| compound | system | theory | remark | shortest bond length W-W [Å] | longest bond length W-W [Å] | bond length W-N (to the adsorbate) [Å] |
|---|---|---|---|---|---|---|
| bare W(110) surface | surface W atom (bonded to 10 W, and to N of the adsorbate; 0.1 Å above the adsorbate-free surface's top heavy atom; one of 3 alike) beside intact adsorbed N2O, surface concentration Γ = 0.88 nm⁻² | r2SCAN+rVV10 | at best metastable, as a reacted form is lower | 2.68 | 3.21 | 2.17 |